Compound & Symmetry & Case & Theory & Remark & Result \\
\hline
wurtzite AlN & P63mc & Ge on Al's site next to Li on Al's site, charge 0, spin 1/2, about Cs symmetry, nucleus: Li with 4 N at 1.94 to 2.33 Å, part of the defect, 2.33 Å from the atom with the most spin & DD-PBE0 on HSE06 geometries & - & isotropic HFCC of ⁷Li -6.96 MHz; ⁷Li dipolar hyperfine coupling T (A∥ = a_iso + 2T) 2.84 MHz; e²qQ/h for ⁷Li -0.40 MHz; ∫(ρ↑ − ρ↓) dV over the atom's Voronoi cell 0.024 electrons \\
the reaction CH3C(CH)NH2* → CH2C(CH)NH2* + H* on Al/Cu-terminated θ-CuAl2(101) & - & - & r2SCAN+rVV10//rev-vdW-DF2 & not checked against measurements; the surface itself rearranges & energy change of the surface reaction, each species adsorbed on its own 0.35 eV \\